Simulation summary

Crystal & Space group & Case & Functional & Remark & Average electron effective mass [m0] \\
\hline
ordered RbMg0.5Hg0.5F3 & #225 & - & LDA & - & 0.54 \\
ordered Hf0.25Ti0.75O2 & #8 & (001) plane strained biaxially by -1% & PBEsol & - & 0.67 \\
CdPb4SeTe4 & #139 & - & LDA & - & 0.20 \\
GaN2Y & #156 & - & AM05 & - & 0.21 \\
LaNiO6Cl & P312 & - & r²SCAN+rVV10 & not the ground state; doubtful & 1.25 \\
AgCNO & #160 & cell parameters taken from NaNCO & LDA & - & 0.65 \\
Ac2HfN2Se2 & #139 & - & mBEEF & doubtful & 0.32 \\
AlN & #225 & - & MN12-L & - & 0.36 \\
ordered Ge1.5Si1.5N4 & #146 & [0001] axis strained by +3%, remaining dimensions unchanged & LDA & - & 0.37 \\
P2OS2 & C2/m & - & rev-vdW-DF2 & doubtful & 0.40 \\
As4BGa2In & #115 & - & LDA & doubtful: the gap is so narrow that the bands may be inverted & 0.03 \\
GeSe3Tl2 & #2 & - & PBEsol & - & 0.31 \\
Mo2ReS8V & #44 & - & r²SCAN+rVV10 & - & 0.73 \\
OSr2Te & #129 & external pressure of 8 GPa & MGGAC & - & 0.34 \\
Ag2HgS3SiTe & #8 & - & r2SCAN & - & 0.17 \\
borazine (BH2N) & - & external pressure of 1 GPa & r²SCAN+D3(BJ) & - & 1.49 \\
Hg2MgTe6Zn3 & #5 & (001) plane strained biaxially by +1.6% & PBEsol & - & 0.05 \\
CsF6Os & #166 & uniaxial [1-100] strain of +0.5% & r2SCAN & doubtful & 5.46 \\
Mo3S5Se & #156 & - & GFN1-xTB (tight binding) & doubtful: it relaxed to a cell whose proportions differ from the given one's by over 8% & 0.81 \\
Br2LiO4Sb3 & #38 & (100) plane strained biaxially by +1% & HSE06 & - & 0.52 \\
Ga2Al5As7 & R3m & - & PBEsol & - & 0.08 \\
Ga3SbSe2Te4 & #6 & - & r²SCAN+D3(BJ) & - & 0.39 \\
ordered Mg0.25Zn0.75S0.75Te0.25 & #156 & +6.75% shear, axes [0001] and [1-100] & PBEsol & - & 0.16 \\
Ga2Se2Te & #109 & (100) plane strained biaxially by -1% & MS2 & doubtful & 0.39 \\